Calculations on WMo2TaO8 (P2/m, #10) with DFT (PBEsol) yield a volume of 11 Å³/atom.
Calculations on MgCd3SeTe3 (P3m1) (-2.4% biaxial strain in the (0001) plane) with DFT (PBEsol) yield a volume of 32 Å³/atom.
With HSE06+D3, we obtain for TeSe (P1, #1) (-1% uniaxial strain along [100]) a volume of 31 Å³/atom.
Calculations on Pr2Zr2O5S2 (I4/mmm, #139) (at 5 GPa) with r2SCAN meta-GGA yield a volume of 17 Å³/atom.
Calculations on CaS2C2O6F6 (R-3) (-2.4% biaxial strain in the (0001) plane) with r2SCAN+D3(BJ) (remark: doubtful: the pseudopotential, basis or grid may have caused an error) yield a volume of 14 Å³/atom.
With GFN1-xTB (tight binding), we obtain for AuAg8 (I4/mmm) (+1.5% biaxial strain in the (001) plane) a volume of 19 Å³/atom.
With DFT (PBEsol), we obtain for WPd2Au (R-3m, #166) a volume of 15 Å³/atom.
Calculations on C6H6INO (P21, #4) (at 0.5 GPa) with PET-OMAD-S+D3(BJ) (machine-learned potential) yield a volume of 10 Å³/atom.